When the (100) face of orthorhombic Nb5Sn [Cmmm] (9.2 Å thick film) is calculated with DFT (PBEsol), the calculated band gap is 0.00 eV. We ran SCAN+rVV10 on tetragonal K4InBr4Cl [I4/m] (remark: doubtful: it includes the strain energy of another functional's geometry) and found that its formation energy is -1.87 eV atom⁻¹. We ran r2SCAN meta-GGA on tetragonal FrNa2SbS4 [I-42m] and found that its calculated largest spacing between adjacent energy levels near the Fermi level is 2.748 eV and its calculated HOMO-LUMO gap is 2.748 eV. We ran HSE06 hybrid DFT on neutral Pd on the S site (next to 1 Ag and 3 V) in trigonal V2PdAgS4 [P-3m1] (periodic cell with 32 atoms) and found that its average DOS within approximately ±0.4 eV of the Fermi level is 0.241 states/eV per atom. When hexagonal La10In3Sb3 [P-62m] is calculated with DFT (PBEsol), the average DOS within approximately ±0.4 eV of the Fermi level is 1.147 states/eV per atom. When a sheet of 4H-PbI2 [P63mc] (1 layer) is calculated with HSE06@PBE, the VBM depth below vacuum is 6.82 eV. When orthorhombic Mg2Si [Pnma] is calculated with HSE06 hybrid DFT, the calculated band gap is 0.00 eV. When Mg2Si (antifluorite, Fm-3m) is measured, the band gap is 0.78 eV (indirect, extrapolated to 0 K, electrical measurements). We ran WC on Ruddlesden-Popper SrSm2Al2O7 and found that its maximum site-projected spin moment is 5.077 μB. When the (11-20) face of trigonal BaMoSbO6 [P312] (10.8 Å thick film) is calculated with r2SCAN-L, the VBM depth below vacuum is 6.43 eV. When a neutral P-on-Sb antisite in In5P3Sb2 [C2] (40-atom cell, from the pure elements) is calculated with PET-OMat-S+D3(BJ) (machine-learned potential), the E_f is -0.22 eV. We ran DFT (PBEsol) on rhombohedral FeCoPtNi [R3m] and found that its unit-cell edge length a is 2.603 Å, its lattice constant c is 24.77 Å, its density is 12.63 g/cm^3, its avg. NN distance rNN is 2.486 Å and its shortest nearest-neighbor distance is 2.429 Å. When a neutral P vacancy (5-fold site) in Sr2Cu4GeP3 [P-4m2] (40-atom cell) is calculated with r2SCAN meta-GGA, the average DOS within approximately ±0.4 eV of the Fermi level is 0.272 states/eV per atom.